Computed values

| Crystal | Space group | Functional | Remark | Formation energy from the elements [eV atom⁻¹] |
|---|---|---|---|---|
| Co3NiGeSi3 | Pm | revPBE | - | -0.37 |
| AgInMo2O8 | I-4 | GGA-PBE | - | -1.63 |
| S9 Ta2 Te2 | Fdd2 | r2SCAN meta-GGA | doubtful: it includes the strain energy of another functional's geometry | -0.45 |
| As5 O9 Rb3 | P31m | GGA-PBEsol | - | -1.47 |
| ordered AlTe0.5Se0.5 | R3m | DFT-LDA | - | -0.51 |
| TiOSe | F-43m | GGA-PBEsol | - | -1.13 |
| ordered GeS1.5Se0.5 | P3m1 | optB88-vdW | - | -0.26 |
| As2 Bi3 Ga1 In4 | I-4m2 | r2SCAN meta-GGA | - | -0.14 |
| Ge1 Hf1 N4 Si1 | Cm | GGA-PBE | doubtful: it includes the strain energy of another functional's geometry | -0.56 |
| Co6 Mg1 P4 | P-6m2 | GGA-PBEsol | - | -0.74 |
| ordered AlAs0.5Sb0.5 | P-4m2 | GGA-PBE | - | -0.30 |
| Na1 Sc1 Te2 | I4/mcm | GGA-PBE | doubtful: it includes the strain energy of another functional's geometry | -0.99 |
| ordered SnS1.5Te0.5 | P3m1 | r2SCAN meta-GGA | doubtful: it includes the strain energy of another functional's geometry | -0.34 |
| B3 F1 Fe5 O9 | Cm | PBE+U | - | -2.17 |
| HfSSe | P3m1 | DFT-LDA | doubtful: it includes the strain energy of another functional's geometry | -1.59 |
| O2 Pb1 S1 Ti1 | Pmm2 | r2SCAN meta-GGA | doubtful: it includes the strain energy of another functional's geometry | -1.98 |